DFT results

In experiments on Si3N4 (amorphous), the band gap is 5.0 eV (approximate value). Calculations on beta-Si3N4 (P63/m) with hybrid DFT (HSE06) yield a computed band gap of 5.81 eV.